Computed values

| Compound | Symmetry | System | Functional | Remark | Work function [eV] |
|---|---|---|---|---|---|
| Fe4Pt4Ni | I4/mmm | (110) surface, 11.4 Å film | HISS | - | 4.45 |
| SbSe2 | P-3m1 | atomically thin sheet, 5 monolayers | r2SCAN+D3(BJ) | - | 5.42 |
| Pt3Ag2(110) | I4/mmm | 7.8-Å-thick slab | HISS | - | 5.00 |
| SnAsTe3 | - | substitutional aluminum on the arsenic site (Al_As) in a sheet, 1-in-7 replacement | HSE06 | - | 5.03 |
| VIr3 | Pm-3m | (311) surface, 4.6 Å film | HSE06 | - | 5.04 |
| Ti2Ge(100) | P4/nmm | 11.0-Å-thick slab | HSEsol | - | 3.89 |
| La6GeSe5(010) | C2/m | 6.4-Å-thick slab | HISS | doubtful | 2.27 |
| BaIrO3(10-10) | P63mc | 19.8-Å-thick slab | HSEsol | - | 3.49 |
| Hf3TiP4(11-20) | P3m1 | 3.6-Å-thick slab | PBEsol | - | 4.62 |
| AgSO4(100) | I-4 | 11.7-Å-thick slab | MS-PBEl | - | 7.17 |
| BaCa2Sn | Cmcm | (001) surface, 9.0 Å film | HSE06 | - | 2.43 |
| MgZr5Zn4(110) | P4/mmm | 9.4-Å-thick slab | r2SCAN | - | 3.97 |